GAM gives Mo_Sn in A15 Ta3Sn (on 1 of 8 sublattice sites) (remark: doubtful: it includes the strain energy of another functional's geometry) a substitution energy E_sub of 0.34 eV.
DFT (PBEsol) predicts that the (101) surface of Y2Sb [P4/nmm] (11.7 Å film) has a surface energy σ of 1.37 J m⁻².
rev-vdW-DF2 gives CdAt2 [No. 164] a stiffness matrix element C13 of 9.44 GPa, a stiffness matrix element C33 of 21.75 GPa, a stiffness matrix element C44 of 5.00 GPa and a Voigt-Reuss-Hill Poisson ratio ν_VRH of 0.304.
vdW-DF-cx predicts that a (001) slab of Ti2Pt3 [No. 63] (film thickness 6.9 Å) has a computed band gap of 0.00 eV.
hybrid DFT (HSE06) gives Al_Cd in Cs3CdBr5 [No. 140] (on 1 of 4 sublattice sites) a length of lattice vector a of 9.731 Å, a unit-cell parameter c of 16.50 Å, a ⟨d⟩ from the doped site to its 4 NNs of 2.306 Å and a relative change in volume per atom of 1.372 %.
DFT (r2SCAN) predicts that Rb2KAt3 [No. 164] has a m_h* (harmonic average over directions) of 0.983 m_e.
hybrid DFT (HSE06) gives neutral Nb_Ta in TaNb4Si3 [No. 15] (calculated in a cell of 32 atoms) an electronic density of states near the Fermi level (within about 0.4 eV) of 0.412 states/eV per atom.
optB86b-vdW predicts that In_Si in Cu2HgSiS2Se2 [No. 42] (on 1 of 4 sublattice sites) (remark: doubtful: it includes the strain energy of another functional's geometry) has a substitution energy E_sub of 0.50 eV.
MACE-MPA-0 (machine-learned potential) gives CaMg2P2O8 [P-3] (remark: without LO-TO splitting) a maximum zone-center phonon frequency (no LO-TO splitting) of 1135 cm-1.
hybrid DFT (HSE06) predicts that CoAu2Ga2 [No. 156] has a net magnetic moment μ of 0.40 μB/atom.
DFT (r2SCAN) predicts that the (0001) surface of CaMg3Cu3 [P63/m] (10.6 Å film) has a ⟨d_NN⟩ of 2.644 Å, a film thickness measured between the outermost atomic centers of 8.648 Å and a shortest interatomic distance d_min of 2.493 Å.
evGW0@r²SCAN predicts that ordered GaTe0.25Se0.5S0.25 [No. 10] (remark: doubtful: the step to a band edge, which was taken from another method's bands, may not hold here) has a computed band gap of 1.93 eV.
MS-PBEl gives a (100) slab of osmium ditelluride [No. 58] (film thickness 5.3 Å) a computed band gap of 0.00 eV.
DFT (r2SCAN) gives ordered Mg0.6Zn0.2Hg0.2S0.2Te0.8 [No. 8] a m_h* (harmonic average over directions) of 0.314 m_e.
r²SCAN+rVV10 predicts that a (11-20) slab of RbFeO6I [No. 149] (film thickness 5.0 Å) (remark: doubtful: it includes the strain energy of another functional's geometry) has a surface energy σ of 0.77 J m⁻².
hybrid DFT (HSE06) predicts that a (100) slab of Ba2CdSb2 [No. 36] (film thickness 7.3 Å) has a computed direct gap E_g,dir of 0.957 eV.
HSE12s gives neutral V_Ge in BaRuIrGe2 [No. 119] (calculated in a cell of 25 atoms) an electronic density of states near the Fermi level (within about 0.4 eV) of 0.340 states/eV per atom.
hybrid DFT (HSE06) predicts that a (001) slab of ScBiO3 [No. 14] (film thickness 7.5 Å) has a computed direct gap E_g,dir of 4.638 eV.
DFT (PBEsol) gives ordered Mg0.75Zn0.25O [No. 6] a computed band gap of 2.39 eV.
r²SCAN+SOC gives a (100) slab of TaPd8 [No. 139] (film thickness 16.5 Å) an electronic density of states near the Fermi level (within about 0.2 eV) of 0.785 states/eV per atom.
MACE-MPA-0 (machine-learned potential) predicts that neutral N_i in CaPt2O4 [No. 131] (relative to the pure elements, supercell of 28 atoms) has a formation energy E_f of 2.36 eV.
hybrid DFT (HSE06) predicts that a thin film exposing the (100) face of Sc2Co2Zn (roughly 10 angstroms thick, using the ordered phase's crystallographic axes, outermost cobalt atoms replaced by iron) has a net magnetic moment μ of 0.52 μB/atom.
PET-OMAD-S (machine-learned potential) gives Ga2AlAs3 [No. 119] a volume per atom of 22.8 Å³/atom.
r²SCAN+rVV10 gives a (10-10) slab of Zr3CoNi2Al3 [No. 189] (film thickness 5.9 Å) an electronic density of states near the Fermi level (within about 0.2 eV) of 0.841 states/eV per atom.
DFT (PBEsol) gives C_O (next to 4 Y) in Y2Mo2O7 [No. 141] (on 1 of 28 sublattice sites) (remark: doubtful) an electronic density of states near the Fermi level (within about 0.4 eV) of 0.341 states/eV per atom, a spin polarisation near the Fermi level of 47.81 % and a total spin moment per cell of 13.91 Bohr magnetons.
DFT (PBEsol) gives O substituting for F (site 1 of 2) in Rb3SbF6 [R3] (1 in 24) a length of lattice vector a of 6.744 Å, a unit-cell parameter c of 15.73 Å, a mean nearest-neighbor distance d_NN of the dopant site of 1.900 Å and a relative change in volume per atom of -0.805 %.
AM05 predicts that a (10-10) slab of Sr2Au3Ga6 [No. 189] (film thickness 13.6 Å) has an electronic density of states near the Fermi level (within about 0.2 eV) of 0.374 states/eV per atom.
DFT (PBEsol) predicts that neutral V_Se (3-fold site) in a sheet of ScSe2 (calculated in a cell of 36 atoms) has a valence band maximum below the vacuum level of 5.90 eV.
HSE06+D3 gives W2MoSe2S2Te2 [No. 8] a density ρ of 8.296 g/cc, a ⟨d_NN⟩ of 2.485 Å, a length of lattice vector a of 17.12 Å, a lattice constant b of 3.299 Å, a unit-cell parameter c of 6.925 Å and an angle β between the conventional lattice vectors a and c of 105.5 °.
PET-MAD-S 1.6 (machine-learned potential) gives ordered In0.2Ga0.6Al0.2P [No. 44] a volume per atom of 21.3 Å³/atom.
PET-OMAD-S (machine-learned potential) predicts that a (10-10) slab of Cs4RbCuSb2 [No. 166] (film thickness 9.1 Å) has a surface energy σ of 0.21 J m⁻².
r²SCAN+SOC gives a (10-11) slab of RuRh4 [No. 166] (film thickness 4.6 Å) a computed band gap of 0.00 eV.